First-principles data

Calculations on electrons in monoclinic Dy2O3 (space group C2/m) with DFT-HSE06 yield a peak thermoelectric power factor per relaxation time at room temperature of 4.0 ×10¹⁰ W/(m K² s), a peak thermoelectric power factor per relaxation time at 600 K of 11 ×10¹⁰ W/(m K² s) and a peak thermoelectric power factor per relaxation time at 900 K of 18 ×10¹⁰ W/(m K² s).
Calculations on holes in Sr3TeS2 (space group P-3m1) with r²SCAN+SOC yield a peak thermoelectric power factor per relaxation time at room temperature of 4.1 ×10¹⁰ W/(m K² s), a peak thermoelectric power factor per relaxation time at 600 K of 7.8 ×10¹⁰ W/(m K² s) and a peak thermoelectric power factor per relaxation time at 900 K of 12 ×10¹⁰ W/(m K² s).
With HSE06+SOC, we obtain for n-type conduction in Ca5Ge3O11 (space group P-1, #2) a peak thermoelectric power factor per relaxation time at room temperature of 2.8 ×10¹⁰ W/(m K² s), a peak thermoelectric power factor per relaxation time at 600 K of 7.6 ×10¹⁰ W/(m K² s) and a peak thermoelectric power factor per relaxation time at 900 K of 13 ×10¹⁰ W/(m K² s).
With r²SCAN+SOC, we obtain for holes in the valence band of ZnCu2SiTe2S2 (space group C2, #5) (remark: The undoped crystal's own electrons and holes change the coefficient by 10 μV/K or more up to 10¹⁸ per cm³ at 900 K, and the second set's often at heavier doping and lower temperature too. Those values hang on the gap, and on giving electrons and holes the same relaxation time. r2SCAN usually makes a gap too narrow. HSE06 gives these bands a gap of 1.66 eV) a peak thermoelectric power factor per relaxation time at room temperature of 19 ×10¹⁰ W/(m K² s), a peak thermoelectric power factor per relaxation time at 600 K of 45 ×10¹⁰ W/(m K² s) and a peak thermoelectric power factor per relaxation time at 900 K of 63 ×10¹⁰ W/(m K² s).
With r²SCAN+SOC, we obtain for electrons in Ga2Se2S (space group Cc) a peak thermoelectric power factor per relaxation time at room temperature of 3.1 ×10¹⁰ W/(m K² s), a peak thermoelectric power factor per relaxation time at 600 K of 19 ×10¹⁰ W/(m K² s) and a peak thermoelectric power factor per relaxation time at 900 K of 39 ×10¹⁰ W/(m K² s).
With r²SCAN+SOC, we obtain for holes in the valence band of chromium trioxide (space group Ama2, #40) a peak thermoelectric power factor per relaxation time at room temperature of 24 ×10¹⁰ W/(m K² s), a peak thermoelectric power factor per relaxation time at 600 K of 41 ×10¹⁰ W/(m K² s) and a peak thermoelectric power factor per relaxation time at 900 K of 50 ×10¹⁰ W/(m K² s).
Calculations on electrons in K3Cu3As2 (space group R-3m) with r²SCAN+SOC yield a peak thermoelectric power factor per relaxation time at room temperature of 16 ×10¹⁰ W/(m K² s), a peak thermoelectric power factor per relaxation time at 600 K of 44 ×10¹⁰ W/(m K² s) and a peak thermoelectric power factor per relaxation time at 900 K of 73 ×10¹⁰ W/(m K² s).
With r²SCAN+SOC, we obtain for holes in the valence band of Ta4Sr5O15 (space group P-3m1, #164) a peak thermoelectric power factor per relaxation time at room temperature of 4.1 ×10¹⁰ W/(m K² s), a peak thermoelectric power factor per relaxation time at 600 K of 13 ×10¹⁰ W/(m K² s) and a peak thermoelectric power factor per relaxation time at 900 K of 21 ×10¹⁰ W/(m K² s).
Calculations on n-type conduction in AuAg2PS4 (space group Fmm2, #42) with r²SCAN+SOC yield a maximum S²σ/τ at room temperature for abs(S) ≥ 100 μV/K of 2.8 ×10¹⁰ W/(m K² s) and a maximum S²σ/τ at 600 K for abs(S) ≥ 100 μV/K of 31 ×10¹⁰ W/(m K² s).
With r²SCAN+SOC, we obtain for n-type conduction in Zn2SiTe4 (space group I-42m, #121) a maximum S²σ/τ at room temperature for abs(S) ≥ 100 μV/K of 3.1 ×10¹⁰ W/(m K² s) and a maximum S²σ/τ at 600 K for abs(S) ≥ 100 μV/K of 15 ×10¹⁰ W/(m K² s).
With r²SCAN+SOC, we obtain for holes in the valence band of ordered Ga0.5Al0.5F3 (space group R-3, #148) (remark: The holes are so heavy that they may hop rather than move in bands, which the calculation assumes) a peak thermoelectric power factor per relaxation time at room temperature of 21 ×10¹⁰ W/(m K² s), a peak thermoelectric power factor per relaxation time at 600 K of 28 ×10¹⁰ W/(m K² s) and a peak thermoelectric power factor per relaxation time at 900 K of 27 ×10¹⁰ W/(m K² s).
Calculations on holes in the valence band of Cu3Ag3P2S8 (space group P1, #1) with HSE06+SOC yield a peak thermoelectric power factor per relaxation time at room temperature of 5.6 ×10¹⁰ W/(m K² s), a peak thermoelectric power factor per relaxation time at 600 K of 18 ×10¹⁰ W/(m K² s) and a peak thermoelectric power factor per relaxation time at 900 K of 30 ×10¹⁰ W/(m K² s).
Calculations on n-type conduction in In3Hg2Ag3Te8 (space group P-4, #81) with HSE06+SOC yield a peak thermoelectric power factor per relaxation time at room temperature of 0.91 ×10¹⁰ W/(m K² s), a peak thermoelectric power factor per relaxation time at 600 K of 3.6 ×10¹⁰ W/(m K² s) and a peak thermoelectric power factor per relaxation time at 900 K of 8.2 ×10¹⁰ W/(m K² s).
With HSE06+SOC, we obtain for holes in Cu2SiO3 (space group Cmc21) a peak thermoelectric power factor per relaxation time at room temperature of 12 ×10¹⁰ W/(m K² s), a peak thermoelectric power factor per relaxation time at 600 K of 33 ×10¹⁰ W/(m K² s) and a peak thermoelectric power factor per relaxation time at 900 K of 49 ×10¹⁰ W/(m K² s).
Calculations on n-type conduction in Al2MgCa2Si3O12 (space group P1, #1) with HSE06+SOC yield a peak thermoelectric power factor per relaxation time at room temperature of 2.7 ×10¹⁰ W/(m K² s), a peak thermoelectric power factor per relaxation time at 600 K of 7.6 ×10¹⁰ W/(m K² s) and a peak thermoelectric power factor per relaxation time at 900 K of 14 ×10¹⁰ W/(m K² s).
Calculations on electrons in Ba2Ca(BO3)2 (space group C2/m) with r²SCAN+SOC yield a peak thermoelectric power factor per relaxation time at room temperature of 4.0 ×10¹⁰ W/(m K² s), a peak thermoelectric power factor per relaxation time at 600 K of 11 ×10¹⁰ W/(m K² s) and a peak thermoelectric power factor per relaxation time at 900 K of 19 ×10¹⁰ W/(m K² s).
Calculations on holes in the valence band of calcium indate (space group Fd-3m, #227) with r²SCAN+SOC yield a peak thermoelectric power factor per relaxation time at room temperature of 38 ×10¹⁰ W/(m K² s), a peak thermoelectric power factor per relaxation time at 600 K of 42 ×10¹⁰ W/(m K² s) and a peak thermoelectric power factor per relaxation time at 900 K of 39 ×10¹⁰ W/(m K² s).
Calculations on holes in the valence band of Bi2OSe2 (space group Cmc21, #36) with r²SCAN+SOC (remark: The undoped crystal's own electrons and holes change the coefficient by 10 μV/K or more up to 10¹⁸ per cm³ at 600 K and up to 10¹⁹ at 900 K, and the second set's often at heavier doping and lower temperature too. Those values, of which some even have their sign reversed, hang on the gap, and on giving electrons and holes the same relaxation time. r2SCAN usually makes a gap too narrow. HSE06 gives these bands a gap of 0.79 eV) yield a peak thermoelectric power factor per relaxation time at room temperature of 6.1 ×10¹⁰ W/(m K² s), a peak thermoelectric power factor per relaxation time at 600 K of 19 ×10¹⁰ W/(m K² s) and a peak thermoelectric power factor per relaxation time at 900 K of 31 ×10¹⁰ W/(m K² s).
Calculations on holes in the valence band of platinum tetrafluoride (space group Fdd2, #43) with HSE06+SOC (remark: The holes are so heavy that they may hop rather than move in bands, which the calculation assumes) yield a peak thermoelectric power factor per relaxation time at room temperature of 7.0 ×10¹⁰ W/(m K² s), a peak thermoelectric power factor per relaxation time at 600 K of 8.0 ×10¹⁰ W/(m K² s) and a peak thermoelectric power factor per relaxation time at 900 K of 8.4 ×10¹⁰ W/(m K² s).
With r²SCAN+SOC, we obtain for n-type conduction in stannite SnCdAg2Se4 (remark: The undoped crystal's own electrons and holes change the coefficient by 10 μV/K or more up to 10¹⁸ per cm³ at 600 K and up to 10¹⁹ at 900 K, and the second set's often at heavier doping and lower temperature too. Those values hang on the gap, and on giving electrons and holes the same relaxation time. r2SCAN usually makes a gap too narrow. HSE06 gives these bands a gap of 0.65 eV) a maximum S²σ/τ at 600 K for abs(S) ≥ 100 μV/K of 2.3 ×10¹⁰ W/(m K² s) and a maximum S²σ/τ at 900 K for abs(S) ≥ 100 μV/K of 4.6 ×10¹⁰ W/(m K² s).
Calculations on electrons in Ge3Te2Se (space group P-3m1) with r²SCAN+SOC (remark: The undoped crystal's own electrons and holes change the coefficient by 10 μV/K or more up to 10¹⁸ per cm³ at 300 K, up to 10¹⁹ at 600 K and up to 10²⁰ at 900 K, and the second set's often at heavier doping and lower temperature too. Those values, of which some even have their sign reversed, hang on the gap, and on giving electrons and holes the same relaxation time. r2SCAN usually makes a gap too narrow. HSE06 gives these bands a gap of 0.29 eV) yield a maximum S²σ/τ at room temperature for abs(S) ≥ 100 μV/K of 53 ×10¹⁰ W/(m K² s).
Calculations on holes in CdSbP (space group C2) with HSE06+SOC yield a peak thermoelectric power factor per relaxation time at room temperature of 15 ×10¹⁰ W/(m K² s), a peak thermoelectric power factor per relaxation time at 600 K of 38 ×10¹⁰ W/(m K² s) and a peak thermoelectric power factor per relaxation time at 900 K of 62 ×10¹⁰ W/(m K² s).
Calculations on electrons in La4O4Se3 (space group Amm2) with HSE06+SOC yield a peak thermoelectric power factor per relaxation time at room temperature of 15 ×10¹⁰ W/(m K² s), a peak thermoelectric power factor per relaxation time at 600 K of 44 ×10¹⁰ W/(m K² s) and a peak thermoelectric power factor per relaxation time at 900 K of 71 ×10¹⁰ W/(m K² s).
Calculations on holes in high-temperature clinoenstatite (MgSiO3) (space group C2/c) with HSE06+SOC yield a peak thermoelectric power factor per relaxation time at room temperature of 7.1 ×10¹⁰ W/(m K² s), a peak thermoelectric power factor per relaxation time at 600 K of 11 ×10¹⁰ W/(m K² s) and a peak thermoelectric power factor per relaxation time at 900 K of 11 ×10¹⁰ W/(m K² s).